{"formula": "Re2OsIr", "sg": "P-6m2", "xc": "r²SCAN", "magnetization M [Bohr magnetons per atom]": 0.00}
{"formula": "BeGa2O4", "sg": "R-3", "xc": "Boltzmann equation in the hybrid HSE06", "fractional contribution of the wave-like channel to κ_ph at T = 300 K (BTE, HSE06 force constants) [%]": 3.00, "ratio of largest to smallest principal lattice thermal conductivity at 300 K from the phonon Boltzmann equation at the HSE06 level": 1.65, "smallest eigenvalue of the HSE06 κ_l tensor at 300 K [W/(m·K)]": 13.1, "mode-averaged relative phonon linewidth ⟨Γ/ω⟩ (HSE06 + BTE, 300 K) [%]": 0.70, "HSE06-BTE ⟨κ_l⟩ at 300 K [W/(m·K)]": 15.98}
{"formula": "Zn₂GaPN₄", "sg": "I4̄2m", "xc": "HSE", "minimum vertical separation between the two lowest conduction bands near the CBM (HSE06, up to 5 eV) [eV]": 1.26}
{"formula": "MgZnTe2", "sg": "R3m", "xc": "HSE", "computed band gap [eV]": 2.46}
{"formula": "TiNbVO₆ (titanium niobium vanadium oxide)", "sg": "C2/m", "xc": "r²SCAN, with HSE06's ε∞", "static dielectric constant ε_0": 22.5}
{"formula": "CsK₂As (cesium potassium arsenide)", "sg": "Fm3̄m", "xc": "HSE", "computed band gap [eV]": 1.73}
{"formula": "intermetallic Ti₂Nb₃Cu₂", "sg": "I4/mmm", "case": "spin-orbit: if heavy", "xc": "isotropic Eliashberg theory in r²SCAN", "isotropic Migdal–Eliashberg critical temperature [K]": 8.9}
{"formula": "RbMn₄O₈ (rubidium manganese oxide)", "sg": "Cm", "xc": "r²SCAN", "max. atomic moment [Bohr magnetons]": 3.14, "spontaneous magnetization [T]": 0.08, "magnetic energy difference ΔE = E_other − E_FM (lowest-energy other order) [meV per magnetic atom]": -22}
{"formula": "InTaS₂ (indium tantalum sulfide)", "sg": "P6̄m2", "case": "(0001) surface", "xc": "r²SCAN", "surface energy [J/m2]": 0.29}
{"formula": "Ta₅Se₈ (tantalum selenide)", "sg": "Pmma", "xc": "r²SCAN+rVV10", "remark": "the magnetic order is undecided", "max. atomic moment [Bohr magnetons]": 0.79, "spontaneous magnetization [T]": 0.00, "spin polarization ratio at the Fermi energy (absolute value) [%]": 0.00, "magnetic energy difference ΔE = E_other − E_FM (lowest-energy other order) [meV per magnetic atom]": -3}
{"formula": "PtGeS", "sg": "Pmn2₁", "xc": "r²SCAN+rVV10", "D_calc [g/cm3]": 9.49, "cohesive energy of the solid [eV per atom]": 5.07}
{"formula": "wolframite-type ScTaO4", "sg": "P2/c", "case": "no spin", "xc": "r²SCAN+U", "shear modulus G [GPa]": 79.3, "Young's modulus E [GPa]": 209}
{"formula": "Ca₂CuNiN₂ (calcium copper nickel nitride)", "sg": "P4₂/mnm", "case": "double counting: following, bands: r2scan, kelvin: 600, wavelength: 5000", "xc": "r²SCAN+DMFT at 600 K with no U on the anions", "paramagnetic gap from the DMFT optics calculation [eV]": 0.0, "DMFT reflectance at 5000 nm [%]": 76, "DMFT-calculated linear absorption coefficient for 5000 nm light [per μm]": 27.2, "DMFT optical spectral weight below 0.5 eV relative to band theory [%]": 91, "α_sol (flat surface, DMFT) [%]": 68, "DMFT luminous transmittance of a 10 nm thick metallic film [%]": 60}
{"formula": "ZrNbN (zirconium niobium nitride)", "sg": "P4/nmm", "case": "spin-orbit: if heavy", "xc": "r²SCAN with the coupling to phonons", "γ (r2SCAN, with SOC correction if any) [mJ/(mol K²)]": 8.26}
{"formula": "W₂MoS₆ (tungsten molybdenum sulfide)", "sg": "P3m1", "xc": "r²SCAN+rVV10", "V/N [Å³/atom]": 18.1}
{"formula": "YSb₃Se₆", "sg": "P2₁/c", "xc": "r²SCAN", "V/N [Å³/atom]": 29.9}
{"formula": "intermetallic NaLi₃Cu₂Sn₂", "sg": "P4̄m2", "xc": "r²SCAN", "bulk modulus B_0 [GPa]": 52}
{"formula": "Zr2O", "sg": "P-31m", "xc": "r²SCAN", "line resistivity at 8 nm linewidth and 300 K (square cross-section, r2SCAN) [μΩ-cm]": 40.6}
{"formula": "Zn7CoTe8", "sg": "F-43m", "xc": "r²SCAN+rVV10", "computed band gap [eV]": 1.00}
{"formula": "CdGa₂SnAs₄ (cadmium gallium tin arsenide)", "sg": "I4̄2m", "xc": "HSE", "computed band gap [eV]": 0.63}
{"formula": "HgGaAlGeAs4", "sg": "P222", "xc": "r²SCAN", "formation energy from the elements [eV per atom]": -0.22}
{"formula": "ZnGa₂Te₄ (zinc gallium telluride)", "sg": "I4̄2m", "case": "(001) surface", "xc": "r²SCAN", "surface energy [J/m2]": 0.37}
{"formula": "HgIn2Te4", "sg": "R3", "case": "temperature: 600, bands: hse06, carriers: holes, doping: 19", "xc": "AMSET without the carriers' screening of phonons (r²SCAN's bands fitted to HSE06's, with spin-orbit coupling)", "p-type carrier mobility at 600 K computed with AMSET [cm²/(V s)]": 10, "μ_h (AMSET, 600 K, second-best axis) [cm²/(V s)]": 7, "fraction of hole scattering due to polar phonons in the pure crystal at 600 K [%]": 92, "hole POP scattering rate at 600 K (undoped crystal) [per ps]": 188.1, "hole mobility at p = 10¹⁹ cm⁻³ and 600 K (AMSET) [cm²/(V s)]": 9, "AMSET-predicted p-type electrical conductivity at a carrier density of 10¹⁹ cm⁻³ and T = 600 K [S/cm]": 14}
{"formula": "Zn₂P₂Se₆", "sg": "R3̄", "xc": "r²SCAN+rVV10", "formation energy from the elements [eV per atom]": -0.38}
{"formula": "HfSnO₄ (hafnium tin oxide)", "sg": "Cmmm", "case": "H at an interstitial site", "xc": "r²SCAN", "relaxation volume of one H interstitial [Å^3]": 7.5, "net cell magnetic moment change ΔM for one added H atom [Bohr magnetons]": 0.00}
{"formula": "Hf₂N (hafnium nitride)", "sg": "P4₂/mnm", "case": "(111) surface", "xc": "r²SCAN", "surface energy [J/m2]": 2.19}
{"formula": "intermetallic YRh₄Cd", "sg": "F4̄3m", "case": "spin-orbit: if heavy", "xc": "linear response in r²SCAN", "electron-phonon coupling parameter λ_el-ph": 0.69}
{"formula": "chalcopyrite CuBSe₂", "sg": "I4̄2d", "xc": "a model fitted to full electron-phonon transport (PBEsol, on bands fitted to HSE06's, with spin-orbit coupling)", "p-type PF_max (averaged over directions, model fitted to full electron-phonon matrix elements) [μW/(cm K²)]": 29}
{"formula": "KBC₅", "sg": "Amm2", "xc": "HSE", "magnetization M [Bohr magnetons per atom]": 0.00}
{"formula": "TlCuHfS₃ (thallium copper hafnium sulfide)", "sg": "Pnma", "xc": "derived from AMSET without the carriers' screening of phonons (r²SCAN's bands fitted to HSE06's, with spin-orbit coupling), and from the phonons' Boltzmann equation (r²SCAN)", "peak n-type ZT at 900 K with the lattice thermal conductivity scaled from 300 K": 0.98}
{"formula": "Cu3InS4", "sg": "I-42m", "xc": "r²SCAN+rVV10", "V/N [Å³/atom]": 18.9}
{"formula": "HfSnTe3", "sg": "Fddd", "case": "(111) surface", "xc": "r²SCAN", "surface energy [J/m2]": 0.17}